| Crystal | Space group | System | Theory | Remark | Result | observed |
|---|---|---|---|---|---|---|
| monoclinic Pt3S2Se2Te2 | Cm | (0 1 0) surface, slab thickness = 3.8 Å | hybrid DFT (HSE06) | - | electron affinity 4.4 eV | - |
| Pb3SnS4 | P21/m | (010) surface, 8.3 Å film | HSEsol | - | calculated band gap 1.9 eV | - |
| ScVSb | - | film with its surfaces parallel to the (001) planes, ca. 13 Å thick, in the ordered crystal's own setting | DFT-PBEsol | - | density of states within about 0.2 eV of the Fermi level 0.851 states/eV per atom | - |
| palmierite-type Ba3Nb2O8 | R-3m | Se_Nb, 1 of 4 replaced | DFT-PBEsol | doubtful | net spin moment of the cell 0.440 μB; largest spin moment on one atom 0.092 μB | - |
| monoclinic yttrium niobate | - | Rh_Nb, 1 of 4 replaced | DD-r2SCANH | doubtful | calculated widest gap near the Fermi level 2.530 eV | undoped YNbO4 (C2/c): optical gap 4.3 eV (luminescence excitation spectrum) |
| tetragonal Ba2MgS2I2 | I4/mmm | (1 0 0) surface, slab thickness = 12.4 Å | TM | - | electron affinity 2.4 eV | - |
| OsGa2 | Fddd | (001) surface, 4.3 Å film | WC | - | work function 4.7 eV | - |
| TlHgInBr6 | P312 | - | SevenNet-l3i5 (machine-learned potential) | - | volume 37 Å³ per atom | - |
| HfTaSeTeS2 | Pm | - | BEEF-vdW | doubtful: it includes the strain energy of another functional's geometry | energy of mixing from HfTaSeTe3 and HfTaSeS3 in the Pm structure 18.41 meV/atom | - |
| OsOBr2 | Immm | - | DFT (LDA) | - | volume 19 Å³ per atom | - |
| WMo2VSe8 | Pmm2 | - | DFT (LDA) | - | density of states within about 0.4 eV of the Fermi level 0.387 states/eV per atom | - |
| rhombohedral Rh4Cu | R-3m | (10-11) surface, slab thickness = 9.2 Å | DFT (r2SCAN) | - | work function 4.8 eV | - |